Computed values

crystal	case	functional	highest occupied level of the slab's upper half (relative to vacuum) [eV]	lowest unoccupied level of the slab's upper half (relative to vacuum) [eV]
initially bare GaN(10-10), after adsorbing 4.1 HCl per nm²	0.99 nm² cell	r²SCAN+rVV10	-7.29	-4.15